Compound  Symmetry  Case  Method  Remark  Calculated VBM–CBM gap [eV]  measured
NbPdSi (niobium palladium silicide)  P$\bar{6}$2m, hexagonal  (10$\bar{1}$0) facet, 9.2 Å slab  HSE12s  -  0.0  -
Pd$_3$Au$_8$ intermetallic  C2/m, monoclinic  (100) facet, 8.6 Å slab  r2SCAN+D3(BJ)  -  0.0  -
Cs$_2$HOCl  -  film, in (010) orientation,, thickness ≈ 9 Å, indices referred to the ordered cell, Tl substituted for the outermost Cs  HSE06  -  4.6  -
Mn$_2$FeSn intermetallic  F$\bar{4}$3m, cubic  (110) facet, 6.3 Å slab  HISS  -  0.0  -
GaAlBAs$_3$  Imm2, orthorhombic  (100) facet, 11.3 Å slab  HSE06  -  0.5  -
InCu2Ho  Fm-3m  -  HSE06  -  0.0  -
ZrSn$_3$Se$_8$ (zirconium tin selenide)  P2/m, monoclinic  -  HSE06+D3  -  0.8  -
Ru2Co2NiAl5  Amm2  -  r2SCAN+rVV10  -  0.0  -
CaNi$_2$Ga$_2$ intermetallic  I4/mmm, tetragonal  (100) facet, 4.1 Å slab  r2SCAN  -  0.0  -
Pd$_4$Sn intermetallic  Fdd2, orthorhombic  -  HSE06  -  0.0  -
Ti$_4$CrAlN$_2$ (titanium chromium aluminum nitride)  P$\bar{6}$m2, hexagonal  (11$\bar{2}$0) facet, 5.9 Å slab  PBEsol+DMFT  -  0.0  -
Co3Pt4Ni  I4/mmm  (100) surface, 7.5 Å film  HISS  -  0.0  -
VTa$_2$NbC$_4$ (vanadium tantalum niobium carbide)  R3m, rhombohedral  (11$\bar{2}$0) facet, 4.6 Å slab  HISS  -  0.0  -
Fe$_3$As (iron arsenide)  P6$_3$/mmc, hexagonal  (0001) facet, 8.4 Å slab  HSE06  -  0.0  -
β-arsenic telluride  R$\bar{3}$m, rhombohedral  2D form, 3-layer slab  HISS+SOC  -  0.6  bulk As2Te3 (amorphous): optical gap 0.82 eV (298 K, Tauc gap)
Cu$_3$In$_2$ intermetallic  P$\bar{3}$m1, trigonal  -  vdW-DF3-opt1  -  0.0  -
Ag$_3$Te$_2$ (silver telluride)  P$\bar{4}$2$_1$m, tetragonal  -  HSE12  -  0.0  -
CsRbAuP (cesium rubidium gold phosphide)  Ama2, orthorhombic  (010) facet, 19.0 Å slab  r2SCAN  doubtful: the gap is so narrow that the bands may be crossed or inverted  0.0  -
As$_4$Te$_3$  C2/m, monoclinic  -  r2SCAN+D3(BJ)  -  0.0  -
Hg2SnGeAsP3  P1  -  r2SCAN  -  0.0  -
NbSc2NaN4  Fmm2  -  sX-LDA  -  1.8  -
FeCoNi  Pnma  (001) surface, 3.7 Å film  HISS  -  0.0  -
Mg5In6Al  Immm  -  r2SCAN+rVV10  -  0.0  -
FeIr$_4$Zn intermetallic  -  film, in (110) orientation,, thickness ≈ 8 Å, Os substituted for the outermost Fe  PBEsol  -  0.0  -
Mg$_2$Cd$_2$TeSe$_3$  C2, monoclinic  -  HSE06  -  2.3  -
Ag$_7$Cu$_3$ intermetallic  P4mm, tetragonal  -  r2SCAN+SOC  -  0.0  -
Ti$_5$Ru$_3$ intermetallic  P4/mmm, tetragonal  (110) facet, 4.3 Å slab  HISS  -  0.0  -
CoNiSn4  R-3m  (11-20) surface, 8.7 Å film  HISS  -  0.0  -
Cd$_3$HgZnS$_5$ (cadmium mercury zinc sulfide)  R3m, rhombohedral  (11$\bar{2}$0) facet, 6.1 Å slab  HSE06  -  2.5  -
CuGe$_2$P$_3$  Cc, monoclinic  (010) facet, 17.0 Å slab  HSEsol  -  0.2  bulk CuGe2P3 (phase not stated): band gap 0.9 eV (298 K)
Li11MgNi4Ag2  Cm  -  HSE06  -  0.0  -
MgLaRhSi$_2$ (magnesium lanthanum rhodium silicide)  F222, orthorhombic  -  HSE03  -  0.0  -